triclinic GaPd<sub>8</sub>Se<sub>2</sub> (P-1, no. 2) / DFT-r2SCAN / DOS at E<sub>F</sub>: 0.45 per eV per atom
tetragonal Au<sub>2</sub>MgNi (P4/mmm, no. 123) / DFT-r2SCAN / absolute value of eQV_zz/h at the nickel nucleus: 6.56 MHz / highest zero-field quadrupole resonance frequency of the Ni nuclei: 3.28 MHz
Mg4Rh3Au (R-3m) / DFT-r2SCAN / second-order elastic constant C<sub>11</sub>: 213 GPa / second-order elastic constant C<sub>12</sub>: 82.6 GPa / second-order elastic constant C<sub>13</sub>: 69.8 GPa / second-order elastic constant C<sub>33</sub>: 227 GPa / second-order elastic constant C<sub>44</sub>: 54.7 GPa / second-order elastic constant C<sub>14</sub>: -15.1 GPa
HfVBr6 (P-31m) / r²SCAN+U+rVV10 / net spin moment: 0.00 μB per atom